DFT results

We ran r²SCAN on the Mössbauer hyperfine parameters of 197Au in AuPd3Sr2Sb4 (space group P-4m2) and found that its quadrupole splitting (QS) at the Au site is -0.37 mm/s, its Vzz(Au) is -3.45 ×10²¹ V/m² and its (Vxx − Vyy)/Vzz at the Au site is 0.00.

We ran r²SCAN on the Mössbauer hyperfine parameters of 197Au in Ga2AuAgSc4 (space group R-3m) and found that its quadrupole splitting (QS) at the Au site is 0.27 mm/s, its Vzz(Au) is 2.59 ×10²¹ V/m² and its (Vxx − Vyy)/Vzz at the Au site is 0.00.

When the Mössbauer hyperfine parameters of 193Ir in SnIrSc (space group P6_3/mmc) is calculated with r²SCAN, the quadrupole splitting (QS) at the Ir site is 5.43 mm/s, the Vzz(Ir) is 35.2 ×10²¹ V/m² and the (Vxx − Vyy)/Vzz at the Ir site is 0.00.

When the Mössbauer hyperfine parameters of 193Ir in IrSrSi3 (space group I4mm) is calculated with r²SCAN, the quadrupole splitting (QS) at the Ir site is -0.83 mm/s, the Vzz(Ir) is -5.41 ×10²¹ V/m² and the (Vxx − Vyy)/Vzz at the Ir site is 0.00.

When the Mössbauer hyperfine parameters of 193Ir in Ir2Zr6N (space group P2_1/c) is calculated with r²SCAN, the quadrupole splitting (QS) at the Ir site is 4.40 mm/s, the Vzz(Ir) is 27.9 ×10²¹ V/m² and the (Vxx − Vyy)/Vzz at the Ir site is 0.38.

We ran r²SCAN on the Mössbauer hyperfine parameters of 193Ir in IrFe5Ti6 (space group Cmmm) and found that its quadrupole splitting (QS) at the Ir site is 0.26 mm/s, its Vzz(Ir) is 1.55 ×10²¹ V/m² and its (Vxx − Vyy)/Vzz at the Ir site is 0.80.

When the Mössbauer hyperfine parameters of 193Ir in GaIrCoNb (space group I-4m2) is calculated with r²SCAN, the quadrupole splitting (QS) at the Ir site is -0.61 mm/s, the Vzz(Ir) is -3.96 ×10²¹ V/m² and the (Vxx − Vyy)/Vzz at the Ir site is 0.00.

We ran r²SCAN on the 197Au Mössbauer spectrum of Zr5TiAu2 (space group P-4m2) and found that its quadrupole splitting (QS) at the Au site is -0.17 mm/s, its Vzz(Au) is -1.61 ×10²¹ V/m² and its (Vxx − Vyy)/Vzz at the Au site is 0.20.

We ran r²SCAN on the Mössbauer hyperfine parameters of 193Ir in GaZn2Ir2NiZr3 (space group Amm2) and found that its quadrupole splitting (QS) at the Ir site is 5.19 mm/s, its Vzz(Ir) is 33.6 ×10²¹ V/m² and its (Vxx − Vyy)/Vzz at the Ir site is 0.09.

We ran r²SCAN on the Mössbauer hyperfine parameters of 193Ir in Ir3Y2Ge (space group R-3m) and found that its quadrupole splitting (QS) at the Ir site is 3.83 mm/s, its Vzz(Ir) is 22.1 ×10²¹ V/m² and its (Vxx − Vyy)/Vzz at the Ir site is 0.88.

We ran r²SCAN on the Mössbauer hyperfine parameters of 193Ir in Zn2Ir4FeZr (space group P4/mmm) and found that its quadrupole splitting (QS) at the Ir site is -0.65 mm/s, its Vzz(Ir) is -3.97 ×10²¹ V/m² and its (Vxx − Vyy)/Vzz at the Ir site is 0.59.

We ran r2SCAN+rVV10 on the Mössbauer hyperfine parameters of 193Ir in IrNa3Cl7 (space group Cm) and found that its quadrupole splitting (QS) at the Ir site is -4.94 mm/s, its Vzz(Ir) is -32.0 ×10²¹ V/m² and its (Vxx − Vyy)/Vzz at the Ir site is 0.02.

We ran r²SCAN on the 193Ir Mössbauer spectrum of Y2Ni3IrGa4 (space group P-4m2) and found that its quadrupole splitting (QS) at the Ir site is 0.99 mm/s, its Vzz(Ir) is 6.43 ×10²¹ V/m² and its (Vxx − Vyy)/Vzz at the Ir site is 0.00.

When the Mössbauer hyperfine parameters of 193Ir in Ir2BaSi2 (space group I4/mmm) is calculated with r²SCAN, the quadrupole splitting (QS) at the Ir site is 1.69 mm/s, the Vzz(Ir) is 11.0 ×10²¹ V/m² and the (Vxx − Vyy)/Vzz at the Ir site is 0.00.

When the Mössbauer hyperfine parameters of 193Ir in IrNi9Fe2 (space group P4/mmm) is calculated with r²SCAN, the quadrupole splitting (QS) at the Ir site is -0.90 mm/s, the Vzz(Ir) is -5.82 ×10²¹ V/m² and the (Vxx − Vyy)/Vzz at the Ir site is 0.00.

We ran r²SCAN on the 193Ir Mössbauer spectrum of Ni2IrZn6 (space group P-3m1) and found that its quadrupole splitting (QS) at the Ir site is -0.83 mm/s, its Vzz(Ir) is -5.40 ×10²¹ V/m² and its (Vxx − Vyy)/Vzz at the Ir site is 0.00.

When the Mössbauer hyperfine parameters of 193Ir in Cu3Ir2La3 (space group Cmcm) is calculated with r²SCAN, the quadrupole splitting (QS) at the Ir site is 4.27 mm/s, the Vzz(Ir) is 25.1 ×10²¹ V/m² and the (Vxx − Vyy)/Vzz at the Ir site is 0.82.

When the 197Au Mössbauer spectrum of SrYAuSe2S (space group Cmcm) is calculated with r²SCAN, the quadrupole splitting (QS) at the Au site is 0.74 mm/s, the Vzz(Au) is 6.11 ×10²¹ V/m² and the (Vxx − Vyy)/Vzz at the Au site is 0.93.

We ran r²SCAN on the Mössbauer hyperfine parameters of 193Ir in IrCr2B2 (space group Immm) and found that its quadrupole splitting (QS) at the Ir site is -2.86 mm/s, its Vzz(Ir) is -17.1 ×10²¹ V/m² and its (Vxx − Vyy)/Vzz at the Ir site is 0.72.

When the 193Ir Mössbauer spectrum of BaIrAl4 (space group Pmma) is calculated with r²SCAN, the quadrupole splitting (QS) at the Ir site is 1.87 mm/s, the Vzz(Ir) is 11.0 ×10²¹ V/m² and the (Vxx − Vyy)/Vzz at the Ir site is 0.79.

When the Mössbauer hyperfine parameters of 197Au in GaAu2Mg8 (space group C2/m) is calculated with r²SCAN, the quadrupole splitting (QS) at the Au site is 0.66 mm/s, the Vzz(Au) is 5.87 ×10²¹ V/m² and the (Vxx − Vyy)/Vzz at the Au site is 0.61.

When the 197Au Mössbauer spectrum of La2Pd6Au (space group P-3m1) is calculated with r²SCAN, the quadrupole splitting (QS) at the Au site is -2.20 mm/s, the Vzz(Au) is -20.7 ×10²¹ V/m² and the (Vxx − Vyy)/Vzz at the Au site is 0.00.

When the 197Au Mössbauer spectrum of NaAuO (space group I4/mmm) is calculated with r²SCAN, the quadrupole splitting (QS) at the Au site is -3.90 mm/s, the Vzz(Au) is -36.5 ×10²¹ V/m² and the (Vxx − Vyy)/Vzz at the Au site is 0.18.

When the Mössbauer hyperfine parameters of 193Ir in IrCo (space group Pmmn) is calculated with r²SCAN, the quadrupole splitting (QS) at the Ir site is 1.01 mm/s, the Vzz(Ir) is 5.74 ×10²¹ V/m² and the (Vxx − Vyy)/Vzz at the Ir site is 0.96.